Simulation summary

At the rSCAN level, PdBiSe [P213] shows a near-Fermi-level density of states (DOS, window half-width ≈ 0.4 eV) of 0.397 states/eV per atom.